Simulation summary

Sb-doped β-Ga₂O₃ (C2/m, 1.67% of Ga sites substituted, 6.3×10²⁰ cm⁻³), periodic array of neutral dopants, site beside 6 O, at the undoped r2SCAN lattice, site symmetry m, no spin-orbit coupling by TASK on r2SCAN geometries (remark: not checked against measurements; another form is close in energy, and other methods may prefer it) => calculated center of gravity of the in-gap impurity band relative to the valence-band maximum 2.60 eV, calculated minimum energy E_min of the impurity-derived gap states (vs. VBM) 2.53 eV, calculated high-energy edge of the impurity band in the forbidden gap, measured from the top of the valence band 2.61 eV, filling fraction of the dopant-induced band in the gap 100 %, Sb character of the in-gap impurity band 36 %, contribution from the neighbours of Sb to the impurity band in the band gap 53 %